Relaxed structures from a DFT study of Bi on Mo's site at the ⟨100⟩ edge dislocation in Mo (Im-3m)

They can include metastable forms and reference structures, such as a clean host or a free molecule. Learned potentials proposed many of the starting structures, and made any amorphous part.

The defect in the dipole's cell (BiMo587), relaxed in PBEsol with the first 376 atoms held:
588
Lattice="33.1361 0 0 0.0801 30.9729 2.2131 0 0 8.8525" pbc="T T T"
Mo 2.434 0.115 2.214
Mo 5.752 0.269 2.214
Mo 12.323 0.321 2.215
Mo 9.05 0.395 2.215
Mo 30.522 2.029 2.214
Mo 0.67 2.172 2.214
Mo 3.99 2.324 2.214
Mo 14.122 2.3 2.215
Mo 7.349 2.524 2.214
Mo 10.694 2.629 2.215
Mo 25.617 4.036 2.215
Mo 19.206 4.133 2.215
Mo 28.83 4.128 2.214
Mo 15.973 4.303 2.215
Mo 32.056 4.253 2.214
Mo 2.166 4.386 2.214
Mo 5.458 4.538 2.214
Mo 12.685 4.525 2.216
Mo 8.857 4.796 2.215
Mo 24.039 6.228 2.215
Mo 20.884 6.273 2.215
Mo 27.196 6.273 2.215
Mo 17.724 6.394 2.215
Mo 30.359 6.372 2.214
Mo 0.39 6.494 2.215
Mo 3.573 6.622 2.215
Mo 11.289 6.626 2.218
Mo 14.548 6.554 2.215
Mo 6.757 6.777 2.215
Mo 19.416 8.543 2.215
Mo 22.511 8.459 2.215
Mo 25.614 8.457 2.215
Mo 28.721 8.528 2.214
Mo 31.82 8.642 2.214
Mo 16.344 8.687 2.215
Mo 1.76 8.773 2.214
Mo 13.34 8.846 2.216
Mo 4.787 8.926 2.214
Mo 7.712 9.121 2.216
Mo 10.466 9.086 2.216
Mo 21.018 10.728 2.215
Mo 24.078 10.677 2.214
Mo 27.144 10.715 2.214
Mo 30.202 10.817 2.214
Mo 17.98 10.856 2.215
Mo 0.104 10.951 2.214
Mo 14.979 11.032 2.215
Mo 3.113 11.105 2.214
Mo 12.019 11.245 2.215
Mo 6.087 11.284 2.215
Mo 9.059 11.44 2.216
Mo 22.566 12.93 2.214
Mo 25.606 12.921 2.214
Mo 19.54 13.039 2.215
Mo 28.644 13.005 2.214
Mo 31.664 13.139 2.214
Mo 16.539 13.212 2.215
Mo 1.531 13.295 2.214
Mo 13.554 13.409 2.215
Mo 4.524 13.46 2.214
Mo 7.526 13.598 2.215
Mo 10.556 13.59 2.215
Mo 30.127 15.33 2.214
Mo 33.128 15.487 2.214
Mo 2.993 15.645 2.214
Mo 15.066 15.583 2.214
Mo 6.005 15.781 2.215
Mo 9.036 15.83 2.215
Mo 12.066 15.757 2.214
Mo 31.589 17.68 2.214
Mo 1.456 17.835 2.215
Mo 4.477 17.969 2.215
Mo 10.555 18.044 2.214
Mo 7.514 18.054 2.215
Mo 33.016 20.023 2.215
Mo 2.918 20.157 2.215
Mo 12.102 20.246 2.214
Mo 5.977 20.26 2.215
Mo 9.043 20.297 2.214
Mo 1.3 22.333 2.214
Mo 4.4 22.446 2.214
Mo 7.506 22.517 2.214
Mo 10.61 22.515 2.213
Mo 2.761 24.602 2.214
Mo 5.925 24.702 2.214
Mo 9.081 24.747 2.214
Mo 1.064 26.721 2.214
Mo 4.29 26.847 2.214
Mo 7.504 26.938 2.214
Mo 10.705 26.945 2.214
Mo 32.45 28.802 2.214
Mo 2.599 28.945 2.214
Mo 5.874 29.08 2.214
Mo 12.366 29.101 2.214
Mo 9.124 29.161 2.214
Mo 0.778 0.038 4.427
Mo 4.091 0.192 4.427
Mo 7.407 0.346 4.428
Mo 10.68 0.395 4.428
Mo 28.881 1.958 4.428
Mo 32.161 2.1 4.427
Mo 2.322 2.247 4.427
Mo 5.661 2.414 4.427
Mo 12.339 2.514 4.428
Mo 9 2.595 4.428
Mo 27.222 4.077 4.428
Mo 17.583 4.215 4.428
Mo 30.44 4.188 4.428
Mo 0.538 4.319 4.428
Mo 14.342 4.405 4.428
Mo 3.791 4.456 4.427
Mo 7.144 4.661 4.428
Mo 10.455 4.899 4.429
Mo 22.459 6.238 4.428
Mo 25.615 6.241 4.428
Mo 19.301 6.326 4.428
Mo 28.774 6.317 4.427
Mo 31.938 6.432 4.428
Mo 16.128 6.475 4.428
Mo 1.97 6.557 4.427
Mo 12.932 6.615 4.43
Mo 5.148 6.69 4.428
Mo 8.415 6.878 4.427
Mo 24.06 8.447 4.428
Mo 20.96 8.493 4.428
Mo 27.167 8.486 4.428
Mo 17.872 8.609 4.428
Mo 30.271 8.582 4.427
Mo 0.225 8.705 4.427
Mo 3.281 8.844 4.428
Mo 14.824 8.769 4.429
Mo 11.86 8.926 4.429
Mo 6.259 9.002 4.428
Mo 9.098 9.301 4.43
Mo 22.546 10.692 4.428
Mo 25.611 10.685 4.427
Mo 19.496 10.786 4.428
Mo 28.675 10.76 4.427
Mo 16.474 10.94 4.428
Mo 31.725 10.88 4.427
Mo 1.613 11.026 4.427
Mo 13.495 11.123 4.428
Mo 4.602 11.191 4.428
Mo 7.555 11.398 4.428
Mo 10.557 11.389 4.429
Mo 24.086 12.912 4.427
Mo 21.05 12.973 4.428
Mo 27.127 12.953 4.427
Mo 18.036 13.118 4.428
Mo 30.156 13.068 4.427
Mo 0.031 13.216 4.427
Mo 15.046 13.31 4.428
Mo 3.028 13.378 4.427
Mo 6.022 13.54 4.428
Mo 12.062 13.508 4.428
Mo 9.043 13.622 4.428
Mo 28.623 15.259 4.427
Mo 31.628 15.407 4.428
Mo 1.492 15.567 4.427
Mo 4.498 15.715 4.428
Mo 13.567 15.676 4.427
Mo 7.518 15.821 4.428
Mo 10.553 15.811 4.428
Mo 33.089 17.759 4.428
Mo 2.965 17.906 4.428
Mo 5.994 18.022 4.428
Mo 12.071 18.002 4.427
Mo 9.035 18.062 4.428
Mo 1.396 20.094 4.428
Mo 4.446 20.214 4.428
Mo 7.51 20.289 4.427
Mo 10.575 20.283 4.427
Mo 32.895 22.269 4.428
Mo 2.85 22.392 4.428
Mo 5.954 22.488 4.427
Mo 9.06 22.527 4.427
Mo 1.182 24.542 4.427
Mo 4.346 24.657 4.427
Mo 7.506 24.734 4.427
Mo 10.661 24.736 4.427
Mo 2.68 26.786 4.427
Mo 5.898 26.898 4.427
Mo 9.107 26.956 4.427
Mo 0.96 28.874 4.427
Mo 4.24 29.016 4.427
Mo 7.503 29.132 4.427
Mo 10.745 29.151 4.428
Mo 32.342 30.936 4.427
Mo 2.434 0.115 6.641
Mo 5.753 0.269 6.64
Mo 12.323 0.321 6.641
Mo 9.05 0.395 6.641
Mo 30.522 2.029 6.641
Mo 0.67 2.172 6.641
Mo 3.99 2.324 6.64
Mo 14.122 2.3 6.641
Mo 7.349 2.524 6.641
Mo 10.694 2.629 6.641
Mo 25.617 4.036 6.641
Mo 19.206 4.133 6.641
Mo 28.83 4.128 6.641
Mo 15.973 4.303 6.641
Mo 32.056 4.253 6.641
Mo 2.166 4.386 6.641
Mo 5.458 4.538 6.64
Mo 12.685 4.525 6.642
Mo 8.857 4.797 6.641
Mo 24.039 6.228 6.641
Mo 20.884 6.273 6.641
Mo 27.196 6.273 6.641
Mo 17.724 6.394 6.641
Mo 30.359 6.372 6.64
Mo 0.39 6.494 6.641
Mo 3.573 6.622 6.641
Mo 11.289 6.626 6.643
Mo 14.548 6.554 6.642
Mo 6.757 6.777 6.641
Mo 19.416 8.543 6.641
Mo 22.511 8.459 6.641
Mo 25.614 8.457 6.641
Mo 28.721 8.528 6.641
Mo 31.82 8.642 6.64
Mo 16.344 8.687 6.642
Mo 1.76 8.773 6.64
Mo 13.34 8.846 6.643
Mo 4.787 8.926 6.641
Mo 7.712 9.121 6.642
Mo 10.466 9.086 6.643
Mo 21.018 10.728 6.641
Mo 24.078 10.677 6.641
Mo 27.144 10.715 6.64
Mo 30.202 10.817 6.64
Mo 17.98 10.856 6.641
Mo 0.104 10.951 6.64
Mo 14.979 11.032 6.641
Mo 3.113 11.105 6.64
Mo 12.019 11.245 6.641
Mo 6.087 11.284 6.641
Mo 9.059 11.44 6.642
Mo 22.566 12.93 6.641
Mo 25.606 12.921 6.64
Mo 19.54 13.039 6.641
Mo 28.644 13.005 6.64
Mo 31.664 13.139 6.64
Mo 16.539 13.212 6.641
Mo 1.531 13.295 6.64
Mo 13.554 13.409 6.641
Mo 4.524 13.46 6.64
Mo 7.526 13.598 6.641
Mo 10.556 13.59 6.641
Mo 30.127 15.33 6.64
Mo 33.128 15.487 6.64
Mo 2.993 15.645 6.641
Mo 15.066 15.583 6.64
Mo 6.005 15.781 6.641
Mo 9.036 15.83 6.641
Mo 12.066 15.757 6.641
Mo 31.589 17.68 6.641
Mo 1.456 17.835 6.641
Mo 4.477 17.969 6.641
Mo 10.555 18.044 6.64
Mo 7.514 18.054 6.641
Mo 33.016 20.023 6.641
Mo 2.918 20.157 6.641
Mo 12.102 20.246 6.64
Mo 5.977 20.26 6.641
Mo 9.043 20.297 6.64
Mo 1.3 22.333 6.641
Mo 4.4 22.446 6.641
Mo 7.506 22.517 6.64
Mo 10.61 22.515 6.64
Mo 2.761 24.602 6.641
Mo 5.925 24.702 6.64
Mo 9.081 24.747 6.64
Mo 1.064 26.721 6.64
Mo 4.29 26.847 6.64
Mo 7.504 26.938 6.64
Mo 10.705 26.945 6.64
Mo 32.45 28.802 6.641
Mo 2.599 28.945 6.64
Mo 5.874 29.08 6.64
Mo 12.366 29.101 6.641
Mo 9.124 29.161 6.64
Mo 0.778 0.038 8.854
Mo 4.091 0.192 8.854
Mo 7.407 0.346 8.854
Mo 10.68 0.395 8.855
Mo 28.881 1.958 8.855
Mo 32.161 2.1 8.854
Mo 2.322 2.247 8.854
Mo 5.661 2.414 8.854
Mo 12.339 2.514 8.855
Mo 9 2.595 8.855
Mo 27.222 4.077 8.854
Mo 17.583 4.215 8.854
Mo 30.44 4.188 8.854
Mo 0.538 4.319 8.854
Mo 14.341 4.405 8.855
Mo 3.791 4.456 8.854
Mo 7.144 4.661 8.855
Mo 10.456 4.897 8.856
Mo 22.459 6.238 8.855
Mo 25.615 6.241 8.855
Mo 19.301 6.326 8.855
Mo 28.774 6.317 8.854
Mo 31.938 6.432 8.855
Mo 16.128 6.475 8.855
Mo 1.97 6.557 8.854
Mo 12.932 6.615 8.857
Mo 5.148 6.69 8.855
Mo 8.415 6.878 8.854
Mo 24.06 8.447 8.855
Mo 20.96 8.493 8.855
Mo 27.167 8.486 8.854
Mo 17.872 8.609 8.855
Mo 30.271 8.582 8.854
Mo 0.225 8.705 8.854
Mo 3.281 8.844 8.854
Mo 14.824 8.769 8.856
Mo 11.86 8.926 8.856
Mo 6.259 9.002 8.855
Mo 9.098 9.301 8.856
Mo 22.546 10.692 8.854
Mo 25.611 10.685 8.854
Mo 19.496 10.786 8.855
Mo 28.675 10.76 8.854
Mo 16.474 10.94 8.855
Mo 31.725 10.88 8.854
Mo 1.613 11.026 8.854
Mo 13.495 11.123 8.855
Mo 4.602 11.192 8.854
Mo 7.555 11.398 8.854
Mo 10.557 11.389 8.855
Mo 24.086 12.912 8.854
Mo 21.05 12.973 8.854
Mo 27.127 12.953 8.854
Mo 18.036 13.118 8.855
Mo 30.156 13.068 8.854
Mo 0.031 13.216 8.854
Mo 15.046 13.31 8.855
Mo 3.028 13.378 8.854
Mo 6.022 13.54 8.855
Mo 12.062 13.508 8.855
Mo 9.043 13.622 8.855
Mo 28.623 15.259 8.854
Mo 31.628 15.407 8.854
Mo 1.492 15.567 8.854
Mo 4.498 15.715 8.855
Mo 13.567 15.676 8.854
Mo 7.518 15.821 8.855
Mo 10.553 15.811 8.854
Mo 33.089 17.759 8.855
Mo 2.965 17.906 8.854
Mo 5.994 18.022 8.855
Mo 12.071 18.002 8.854
Mo 9.035 18.062 8.854
Mo 1.396 20.094 8.855
Mo 4.446 20.214 8.854
Mo 7.51 20.289 8.854
Mo 10.575 20.283 8.854
Mo 32.895 22.269 8.854
Mo 2.85 22.392 8.854
Mo 5.954 22.488 8.854
Mo 9.06 22.527 8.854
Mo 1.182 24.542 8.854
Mo 4.346 24.657 8.854
Mo 7.506 24.734 8.854
Mo 10.661 24.736 8.853
Mo 2.68 26.786 8.854
Mo 5.898 26.898 8.854
Mo 9.107 26.956 8.854
Mo 0.96 28.874 8.854
Mo 4.24 29.016 8.854
Mo 7.503 29.132 8.854
Mo 10.745 29.151 8.854
Mo 32.342 30.936 8.854
Mo 15.678 0.063 2.214
Mo 23.996 1.821 2.213
Mo 20.752 1.877 2.214
Mo 27.248 1.9 2.216
Mo 17.472 2.064 2.216
Mo 22.415 4.032 2.215
Mo 24.087 15.141 2.214
Mo 21.054 15.208 2.214
Mo 27.116 15.195 2.214
Mo 18.053 15.385 2.215
Mo 22.565 17.371 2.213
Mo 25.595 17.376 2.214
Mo 19.555 17.544 2.214
Mo 28.596 17.517 2.215
Mo 16.574 17.756 2.214
Mo 13.576 17.933 2.214
Mo 24.068 19.516 2.213
Mo 21.078 19.659 2.213
Mo 27.026 19.704 2.214
Mo 18.133 19.943 2.213
Mo 30.005 19.867 2.214
Mo 15.134 20.113 2.214
Mo 22.597 21.678 2.212
Mo 25.389 21.882 2.213
Mo 28.336 22.042 2.215
Mo 19.756 22.097 2.213
Mo 31.363 22.199 2.215
Mo 16.753 22.272 2.213
Mo 13.695 22.43 2.213
Mo 26.4 24.197 2.214
Mo 29.56 24.35 2.215
Mo 18.528 24.394 2.213
Bi 22.304 24.365 2.214
Mo 32.733 24.478 2.214
Mo 15.39 24.576 2.213
Mo 12.234 24.702 2.214
Mo 24.468 26.259 2.215
Mo 20.354 26.428 2.213
Mo 27.702 26.446 2.215
Mo 30.966 26.588 2.215
Mo 17.136 26.667 2.214
Mo 13.911 26.841 2.213
Mo 22.432 28.36 2.215
Mo 25.814 28.485 2.215
Mo 18.99 28.669 2.214
Mo 29.148 28.656 2.215
Mo 15.654 28.91 2.214
Mo 24.071 30.587 2.214
Mo 20.792 30.654 2.214
Mo 27.382 30.72 2.215
Mo 17.443 30.914 2.214
Mo 30.694 30.863 2.214
Mo 13.983 0.196 4.428
Mo 22.374 1.83 4.427
Mo 25.617 1.849 4.428
Mo 19.114 1.964 4.427
Mo 15.801 2.173 4.428
Mo 24.013 4.021 4.428
Mo 20.81 4.071 4.428
Mo 22.569 15.16 4.428
Mo 25.604 15.153 4.428
Mo 19.552 15.289 4.429
Mo 16.559 15.483 4.428
Mo 21.055 17.449 4.43
Mo 24.08 17.35 4.43
Mo 27.098 17.437 4.428
Mo 30.092 17.596 4.428
Mo 18.068 17.655 4.427
Mo 15.081 17.852 4.427
Mo 22.561 19.564 4.439
Mo 25.557 19.592 4.425
Mo 19.615 19.83 4.433
Mo 28.516 19.781 4.429
Mo 31.508 19.947 4.427
Mo 16.637 20.024 4.428
Mo 13.62 20.186 4.427
Mo 24.008 21.702 4.419
Mo 21.211 22.01 4.444
Mo 26.862 21.97 4.426
Mo 29.843 22.127 4.427
Mo 18.266 22.195 4.427
Mo 15.233 22.36 4.426
Mo 12.155 22.481 4.428
Mo 20.131 24.349 4.446
Mo 28.002 24.28 4.425
Mo 31.161 24.415 4.428
Mo 16.96 24.491 4.424
Mo 13.808 24.649 4.428
Mo 26.043 26.333 4.438
Mo 29.347 26.521 4.431
Mo 18.762 26.554 4.429
Mo 32.589 26.655 4.427
Mo 15.531 26.76 4.428
Mo 12.308 26.907 4.427
Mo 24.128 28.398 4.435
Mo 20.773 28.468 4.422
Mo 27.483 28.577 4.43
Mo 30.808 28.731 4.428
Mo 17.322 28.797 4.427
Mo 14.006 29.013 4.428
Mo 22.44 30.593 4.426
Mo 25.722 30.642 4.428
Mo 19.138 30.776 4.426
Mo 29.038 30.789 4.428
Mo 24.798 24.109 4.494
Mo 22.663 26.21 4.533
Mo 15.679 0.063 6.641
Mo 23.996 1.821 6.642
Mo 20.752 1.877 6.641
Mo 27.248 1.9 6.64
Mo 17.471 2.064 6.639
Mo 22.415 4.031 6.641
Mo 24.086 15.143 6.64
Mo 21.055 15.212 6.64
Mo 27.115 15.195 6.64
Mo 18.053 15.386 6.641
Mo 22.564 17.375 6.64
Mo 25.593 17.383 6.64
Mo 28.595 17.514 6.641
Mo 19.563 17.556 6.64
Mo 16.576 17.754 6.64
Mo 13.578 17.933 6.64
Mo 24.057 19.546 6.64
Mo 21.095 19.72 6.639
Mo 27.033 19.69 6.64
Mo 18.129 19.929 6.64
Mo 30.007 19.868 6.641
Mo 15.134 20.113 6.64
Mo 25.405 21.846 6.64
Mo 22.648 21.884 6.639
Mo 28.338 22.045 6.641
Mo 19.771 22.105 6.638
Mo 31.364 22.198 6.641
Mo 16.766 22.28 6.639
Mo 13.699 22.429 6.64
Mo 26.396 24.193 6.641
Mo 29.563 24.347 6.64
Mo 18.573 24.403 6.639
Mo 21.836 24.357 6.64
Mo 32.735 24.479 6.641
Mo 15.398 24.577 6.639
Mo 12.236 24.703 6.64
Mo 24.278 26.203 6.64
Mo 27.692 26.445 6.641
Mo 20.433 26.455 6.639
Mo 30.968 26.589 6.641
Mo 17.149 26.664 6.64
Mo 13.912 26.842 6.64
Mo 22.427 28.395 6.641
Mo 25.787 28.471 6.641
Mo 19 28.67 6.64
Mo 29.149 28.659 6.641
Mo 15.653 28.91 6.64
Mo 24.076 30.598 6.641
Mo 20.789 30.663 6.64
Mo 27.377 30.715 6.641
Mo 17.444 30.911 6.64
Mo 30.692 30.863 6.641
Mo 22.659 26.211 8.749
Mo 21.055 17.449 8.85
Mo 22.561 19.564 8.839
Mo 19.615 19.83 8.847
Mo 21.21 22.01 8.834
Mo 24.8 24.109 8.789
Mo 20.132 24.349 8.83
Mo 26.042 26.333 8.844
Mo 24.127 28.397 8.847
Mo 13.982 0.195 8.854
Mo 22.375 1.83 8.854
Mo 25.618 1.85 8.854
Mo 19.116 1.961 8.854
Mo 15.804 2.172 8.854
Mo 24.013 4.022 8.854
Mo 20.81 4.071 8.854
Mo 22.569 15.161 8.853
Mo 25.604 15.153 8.852
Mo 19.551 15.289 8.852
Mo 16.558 15.483 8.853
Mo 24.08 17.351 8.85
Mo 27.098 17.437 8.853
Mo 30.092 17.596 8.854
Mo 18.069 17.655 8.853
Mo 15.081 17.852 8.853
Mo 25.556 19.593 8.856
Mo 28.516 19.781 8.853
Mo 31.508 19.947 8.855
Mo 16.637 20.024 8.852
Mo 13.619 20.186 8.853
Mo 24.007 21.703 8.858
Mo 26.862 21.97 8.854
Mo 29.843 22.127 8.855
Mo 18.266 22.194 8.851
Mo 15.233 22.36 8.853
Mo 12.155 22.481 8.852
Mo 28.002 24.28 8.856
Mo 31.161 24.415 8.853
Mo 16.96 24.491 8.855
Mo 13.808 24.648 8.851
Mo 29.347 26.521 8.851
Mo 18.763 26.555 8.851
Mo 32.589 26.655 8.854
Mo 15.531 26.759 8.853
Mo 12.308 26.907 8.853
Mo 20.773 28.469 8.857
Mo 27.484 28.577 8.854
Mo 30.808 28.73 8.854
Mo 17.322 28.797 8.852
Mo 14.006 29.013 8.854
Mo 22.439 30.593 8.855
Mo 25.721 30.641 8.854
Mo 19.139 30.776 8.854
Mo 29.039 30.789 8.854
